First-principles data

compound & symmetry & functional & magnetization M [Bohr magnetons per atom] \\
\hline
tetragonal Ti$_{2}$VGa & No. 123 & r²SCAN & 0.42 \\
trigonal MgFe$_{3}$Al$_{2}$ & No. 164 & r²SCAN & 1.20 \\